{"formula": "vitreous As2Se3", "case": "one CO molecule, static, min.-energy site, 1 cell, d(center–nearest atom) = 2.7 Å in pristine glass, min. contact d(C···As) = 2.76 Å", "xc": "r2SCAN+rVV10", "remark": "a learned potential made the glass", "harmonic wavenumber of the guest with the glass held still (highest mode) [cm-1]": 2100, "harmonic wavenumber of the guest with the glass held still (2nd highest mode) [cm-1]": 190, "harmonic wavenumber of the guest with the glass held still (3rd highest mode) [cm-1]": 160, "harmonic wavenumber of the guest with the glass held still (4th highest mode) [cm-1]": 140, "harmonic wavenumber of the guest with the glass held still (5th highest mode) [cm-1]": 100, "harmonic wavenumber of the guest with the glass held still (6th highest mode) [cm-1]": 90}